compound, case, method, remark, mean length of the stretching bonds [Å], Cartesian force constant between the bond's two atoms (along the bond) [eV/Å²], hydrogen-bond length from H to N [Å]
"hydroxylated α-cristobalite SiO2(101) (single silanols, 4.9 OH/nm²)", "band of the O-H stretch of hydrogen-bonded OH bonded to Si (one mode per cell) at the reacting site after the step O-HfI3* + NH3 → O-HfI2(NH2)* + HI (earlier: HfI4 binds at O-H and loses I as HI), 1.6 nm² supercell", r²SCAN+rVV10, the product may have lower forms, 0.993, 35.0, 1.82